Simulation summary

r²SCAN run on PtSi on CdTe(110) finished: interface energy = 0.81 J/m²
a dielectric-dependent hybrid + SOC run on junction between SrZrO3 and KTaO3, (001) orientation, at the in-plane lattice constant of KTaO3 finished: hole barrier from the first layer into the second = -0.212 eV, calculated first layer's gap = 5.897 eV, calculated second layer's gap = 3.775 eV
r²SCAN run on crystalline Ru3Ir on amorphous HfO2 with 2 O/nm² between them (remark: a learned potential made the glass; this method failed its lab check) finished: effective work function = 4.859 eV
r2SCAN+rVV10 with HSE06 band edges run on C2/c ZrMo2O8(001) on P31c Si3N4(10-10) finished: valence offset (film less substrate) = -2.79 eV, conduction offset (film less substrate) = -4.61 eV